* rock-salt AsSn (space group #225): r²SCAN scattering efficiency of the most intense Raman band 0 ×10⁻⁹ per cm per sr, total Raman scattering efficiency 0 ×10⁻⁹ per cm per sr
* B2 GaIr: r²SCAN scattering efficiency of the most intense Raman band 0 ×10⁻⁹ per cm per sr, total Raman scattering efficiency 0 ×10⁻⁹ per cm per sr
* L12 AlCu₃ (space group #221): r²SCAN scattering efficiency of the most intense Raman band 0 ×10⁻⁹ per cm per sr, total Raman scattering efficiency 0 ×10⁻⁹ per cm per sr
* GaOSc₃ (space group #221): r²SCAN scattering efficiency of the most intense Raman band 0 ×10⁻⁹ per cm per sr, total Raman scattering efficiency 0 ×10⁻⁹ per cm per sr
* rock-salt VN (space group Fm-3m): r²SCAN scattering efficiency of the most intense Raman band 0 ×10⁻⁹ per cm per sr, total Raman scattering efficiency 0 ×10⁻⁹ per cm per sr
* HgIn (space group #166): r²SCAN scattering efficiency of the most intense Raman band 0 ×10⁻⁹ per cm per sr, total Raman scattering efficiency 0 ×10⁻⁹ per cm per sr
* In₃La (space group #221): r²SCAN scattering efficiency of the most intense Raman band 0 ×10⁻⁹ per cm per sr, total Raman scattering efficiency 0 ×10⁻⁹ per cm per sr
* BaZn (space group Pm-3m): r²SCAN scattering efficiency of the most intense Raman band 0 ×10⁻⁹ per cm per sr, total Raman scattering efficiency 0 ×10⁻⁹ per cm per sr
* Pb₃Th (space group #221): r²SCAN scattering efficiency of the most intense Raman band 0 ×10⁻⁹ per cm per sr, total Raman scattering efficiency 0 ×10⁻⁹ per cm per sr
* Cr3IrN (space group Pm-3m): r²SCAN scattering efficiency of the most intense Raman band 0 ×10⁻⁹ per cm per sr, total Raman scattering efficiency 0 ×10⁻⁹ per cm per sr
* Al3TiN4 (space group Pm-3m): r²SCAN scattering efficiency of the most intense Raman band 0 ×10⁻⁹ per cm per sr, total Raman scattering efficiency 0 ×10⁻⁹ per cm per sr
* CdPt₃ (space group #65): r²SCAN scattering efficiency of the most intense Raman band 0 ×10⁻⁹ per cm per sr, total Raman scattering efficiency 0 ×10⁻⁹ per cm per sr
* β′-AgZn (space group Pm-3m): r²SCAN scattering efficiency of the most intense Raman band 0 ×10⁻⁹ per cm per sr, total Raman scattering efficiency 0 ×10⁻⁹ per cm per sr
* Mn3AlC (space group Pm-3m): r²SCAN scattering efficiency of the most intense Raman band 0 ×10⁻⁹ per cm per sr, total Raman scattering efficiency 0 ×10⁻⁹ per cm per sr
* FeV (space group #221): r²SCAN scattering efficiency of the most intense Raman band 0 ×10⁻⁹ per cm per sr, total Raman scattering efficiency 0 ×10⁻⁹ per cm per sr
* rock-salt NNb: r²SCAN scattering efficiency of the most intense Raman band 0 ×10⁻⁹ per cm per sr, total Raman scattering efficiency 0 ×10⁻⁹ per cm per sr
* antiperovskite Fe₄N: r²SCAN scattering efficiency of the most intense Raman band 0 ×10⁻⁹ per cm per sr, total Raman scattering efficiency 0 ×10⁻⁹ per cm per sr
* HoRh3B (space group Pm-3m): r²SCAN scattering efficiency of the most intense Raman band 0 ×10⁻⁹ per cm per sr, total Raman scattering efficiency 0 ×10⁻⁹ per cm per sr
* Ta₃W (space group #123): r²SCAN scattering efficiency of the most intense Raman band 0 ×10⁻⁹ per cm per sr, total Raman scattering efficiency 0 ×10⁻⁹ per cm per sr
* rock-salt AgF (space group #225): r²SCAN scattering efficiency of the most intense Raman band 0 ×10⁻⁹ per cm per sr, total Raman scattering efficiency 0 ×10⁻⁹ per cm per sr
* rock-salt FRb (space group #225): r²SCAN scattering efficiency of the most intense Raman band 0 ×10⁻⁹ per cm per sr, total Raman scattering efficiency 0 ×10⁻⁹ per cm per sr, orientationally averaged clamped-ion permittivity 2.04 [expt.: electronic permittivity = 1.93 (square of refractive index)]
* L12 NbRu₃: r²SCAN scattering efficiency of the most intense Raman band 0 ×10⁻⁹ per cm per sr, total Raman scattering efficiency 0 ×10⁻⁹ per cm per sr
* AlF3 (space group Pm-3m): r²SCAN scattering efficiency of the most intense Raman band 0 ×10⁻⁹ per cm per sr, total Raman scattering efficiency 0 ×10⁻⁹ per cm per sr, orientationally averaged clamped-ion permittivity 1.85
* CsCl-type RuTi: r²SCAN scattering efficiency of the most intense Raman band 0 ×10⁻⁹ per cm per sr, total Raman scattering efficiency 0 ×10⁻⁹ per cm per sr